Simulation summary

## Cr(acac)3 on clean Cu(111), undissociated, 0.67 molecules/nm²
vdW-DF2 results
remark: partly dissociated, with a bond stretched by over 18%
shortest bond from adsorbate O to surface Cu: 2.11 Å